Computed values

HfMoCN in P3m1
functional: PET-OMat-S (machine-learned potential)
bulk modulus: 270 GPa

BaS6 in C2/c
functional: vdW-DF2
hole mass (harmonic mean over directions): 0.578 m_e